First-principles data

Formula	Symmetry	Case	Method	Calculated smallest direct gap [eV]
trigonal In2Al2NP3	P3m1	constrained to the Ga2Al2NP3 lattice	LAK	0.210